DFT results

Within rev-vdW-DF2, a fully strained (unrelaxed in-plane) epitaxial Pd layer on Cu(110) (remark: the same calculation in r2SCAN+rVV10 missed its lab check on wetting) is found to have an energy per atom to add monolayer 1 from the unstrained bulk metal (negative if it wets) of -0.08 eV, an energy per atom to add monolayer 2 from the unstrained bulk metal of 0.17 eV, an energy per atom to add monolayer 3 from the unstrained bulk metal of 0.14 eV, a change in surface energy from the first monolayer, against the bulk metal of -0.14 J/m², a binding energy per atom of the first monolayer against free atoms (positive if bound) of 4.10 eV and an energy per atom to bury the first monolayer under the substrate's top layer of -0.13 eV.

the conversion of cyclo[CH₂CH₂CHCHCH] to cyclopentadiene and atomic hydrogen (all species adsorbed) on the nickel/silicon-terminated (111) plane of NiSi was studied in r²SCAN+rVV10//rev-vdW-DF2 (remark: the same calculation in rev-vdW-DF2 missed its lab check), where its activation barrier from the adsorbed reactant equals 1.33 eV.

H atom transfer from adsorbed SiHBr₃ to the Si-terminated C54-TiSi₂(111) surface, leaving SiBr₃* was studied in r²SCAN+rVV10//rev-vdW-DF2 (remark: the same calculation in rev-vdW-DF2 missed its lab check; no saddle, as the path falls straight to the products; the top lies below the separated reactants or products), where its energy of the proposed path's top above the adsorbed reactant equals -0.03 eV and its energy of the proposed path's top relative to the gas-phase reactant equals -0.50 eV.

an isolated system of one neutral arsenic atom and one neutral rhenium atom (lowest electronic state found, spin-unrestricted) was studied in scalar-relativistic r²SCAN, where its net number of unpaired spins (0.8 Å apart) equals 0.00, its net number of unpaired spins (0.9 Å apart) equals 0.00, its net number of unpaired spins (1 Å apart) equals 0.00, its net number of unpaired spins (1.1 Å apart) equals 0.00, its net number of unpaired spins (1.2 Å apart) equals 0.00 and its net number of unpaired spins (1.3 Å apart) equals 2.